DFT results

| formula | symmetry | system | method | remark | result |
|---|---|---|---|---|---|
| KH2I | Pmmn | - | r²SCAN | without LO-TO splitting | maximum zone-center phonon frequency (no LO-TO splitting) 4409 1/cm |
| Na5InO4 | C2/m | - | PBEsol | - | bulk modulus 52 GPa |
| Au5Ni | P4/mmm | - | OFR2 | - | atomic volume 16.0 Å³ per atom |
| rubidium dibromoiodide (RbIBr2) | R-3m | - | r²SCAN | - | lowest Γ-point phonon frequency excluding acoustic modes (imaginary reported as negative) 34.11 1/cm; mean high-frequency relative permittivity 3.547; isotropically averaged refractive index n(λ → ∞) 1.883; birefringence (ne − no) 0.618 |
| GaAlBAs3 | P3m1 | at 5 GPa | r2SCAN0 | - | theoretical direct band gap 2.089 eV |
| Ag2CdPbTe4 | I-42m | - | HSEsol | - | mean density of states in a window of roughly ±0.2 eV centred on EF 0.044 states/eV per atom; G_Hill 13.82 GPa; polycrystalline Young's modulus (Hill) 37.51 GPa; elastic stiffness coefficient c11 55.04 GPa; elastic stiffness coefficient c12 38.79 GPa; elastic stiffness coefficient c13 38.24 GPa |
| MgY2Cu | P4/mmm | - | HISS | - | lowest Γ-point phonon frequency excluding acoustic modes (imaginary reported as negative) 98.67 1/cm |
| Hf4SeS | P-6m2 | - | HSE03 | - | theoretical E_gap 0.00 eV |
| Ca2Al7GaO14 | P1 | - | r2SCAN+D3(BJ)-ATM | doubtful: it includes the strain energy of another functional's geometry | CaGa4O7–CaAl4O7 mixing energy (C2/c endmembers as reference) 0.776 meV/atom |
| TaFeCoSi | F-43m | - | BEEF-vdW | - | elastic stiffness coefficient c12 191.5 GPa; elastic stiffness coefficient c44 104.8 GPa; largest atomic spin magnetic moment 1.088 μ_B; Hill-averaged Poisson ratio 0.340; longitudinal sound velocity vl (polycrystalline) 5.654 km/s; S-wave velocity of the polycrystalline material 2.784 km/s |
| chromium monogermanide (CrGe) | P2_13 | +0.5% biaxial strain in the (001) plane | MACE-MPA-0 (machine-learned potential) | - | total energy per atom referenced to zero strain 0.575 meV/atom; mean biaxial stress (tension positive) 1.361 GPa |
| Al4P3Sb | Amm2 | -2.4% uniaxial strain along [100] | r²SCAN | - | maximum first-shell P–neighbour separation r_max 2.452 Å; mean transverse normal strain 0.571 % |
| Ag5In | R32 | - | r2SCAN-L | - | theoretical E_gap 0.00 eV |
| TlAlMo2O8 | P-3m1 | - | PBEsol | - | atomic volume 16.4 Å³ per atom |
| Y3Au3Ag3AlGa2 | Imm2 | - | HSE06 | - | mean density of states in a window of roughly ±0.4 eV centred on EF 0.305 states/eV per atom |
| SrSnF6 | R-3 | - | SOGGA11 | doubtful | reciprocal of the direction-averaged inverse hole effective mass 4.628 m_0; elastic stiffness coefficient c11 22.70 GPa; elastic stiffness coefficient c12 42.35 GPa; elastic stiffness coefficient c13 29.74 GPa; elastic stiffness coefficient c33 66.56 GPa |